Simulation summary

With r2SCAN+rVV10, we obtain for C18H8N5S2 in P21/m an electronic DOS at the Fermi energy of 0.12 per eV per atom.